First-principles data

We ran r²SCAN+U on ScCrF6 (scandium chromium fluoride) (No. 14) and found that its bulk modulus is 20 GPa.
We ran r²SCAN+rVV10 on Na2NiF4 (sodium nickel fluoride) (No. 139) and found that its bulk modulus is 70 GPa.